Computed values

## parallel bilayer of BN with its upper layer shifted 1/6 of the cell's long diagonal from Ab Ab stacking, under a vertical pressure of 4 GPa, sites lettered from the bottom, anions in capitals, Ab Bc is at 1/3
r²SCAN+rVV10 results
remark: not checked against measurements
energy (enthalpy) relative to Ab Bc stacking: 33.14 meV per unit cell
interlayer distance between facing atomic planes: 3.173 Å
electrostatic potential offset between vacuum plateaus (top minus bottom): 55.1 mV